First-principles data

crystal	space group	system	theory	remark	result
Hf4Ir3RhPt4Zn4	#215	-	LDA (VWN)	-	mean density of states in a window of roughly ±0.4 eV centred on E_F 0.538 states/eV per atom
VSnPtSe6	#8	AFM, alternating (001) planes	r2SCAN+D3(BJ)	-	mean density of states in a window of roughly ±0.4 eV centred on E_F 0.469 states/eV per atom; maximum site-projected spin moment 1.641 Bohr magnetons
La2Lu2SiGeO	#107	-	r2SCAN	-	mean density of states in a window of roughly ±0.4 eV centred on E_F 0.685 states/eV per atom
Ti2NbMoS8	#25	[100] axis strained uniaxially by -2%	mBEEF	-	mean density of states in a window of roughly ±0.4 eV centred on E_F 0.332 states/eV per atom
VCo4Ga3	#139	-	r2SCAN+rVV10	-	mean density of states in a window of roughly ±0.4 eV centred on E_F 0.427 states/eV per atom; spin polarisation of the electronic states near the Fermi level 25.71 %; maximum site-projected spin moment 0.811 Bohr magnetons
Ag2CuInS4	#42	-	N12	-	mean density of states in a window of roughly ±0.4 eV centred on E_F 0.656 states/eV per atom
HfZrTa6Ge4	Amm2	-	HSE06	-	mean density of states in a window of roughly ±0.4 eV centred on E_F 0.284 states/eV per atom
Sc2In4Te3S5	#6	[100], [010] shear strain component = +2.25%	OFR2	-	mean density of states in a window of roughly ±0.4 eV centred on E_F 0.322 states/eV per atom
NpNi2Pb2	#139	-	HSE06	-	mean density of states in a window of roughly ±0.4 eV centred on E_F 0.679 states/eV per atom; spin polarisation of the electronic states near the Fermi level 22.50 %
UCo2Ni2In	Imm2	-	r2SCAN	-	mean density of states in a window of roughly ±0.4 eV centred on E_F 1.015 states/eV per atom
Ni3PdPt4Pb4	#8	-	PBEsol	doubtful: it relaxed to a cell whose proportions differ from the given one's by over 8%	mean density of states in a window of roughly ±0.4 eV centred on E_F 0.739 states/eV per atom
Mn2Fe2PdNi3	C2/m	-	PBEsol	-	mean density of states in a window of roughly ±0.4 eV centred on E_F 0.972 states/eV per atom; maximum site-projected spin moment 3.053 Bohr magnetons